Q: What does r²SCAN give for InGa2Se3 (Cm)?
A: The volumetric mass density is 4.96 g cm⁻³, the formation energy with respect to competing phases is 13 meV/atom and the E_coh is 3.29 eV/atom.